At the rev-vdW-DF2 level, Ta in place of one Al atom 4.7 Å below the Al-terminated θ-CuAl2(001) surface shows a height of Ta relative to the top atomic plane of the clean surface of -4.70 Å, a Ta displacement from the ideal lattice site of 0.20 Å, a minimum Ta–Al interatomic distance of 2.67 Å, a minimum Ta–Cu interatomic distance of 2.67 Å, an AIM atomic charge q_Ta of 0.04 e and a greatest distance moved by a host atom of 0.17 Å.
At the rev-vdW-DF2 level, a single tantalum atom substituted into the rhodium lattice 3.7 Å beneath the (100) face shows a height of Ta relative to the top atomic plane of the clean surface of -3.73 Å, a Ta displacement from the ideal lattice site of 0.01 Å, a minimum Ta–Rh interatomic distance of 2.70 Å, an AIM atomic charge q_Ta of 1.42 e and a greatest distance moved by a host atom of 0.08 Å.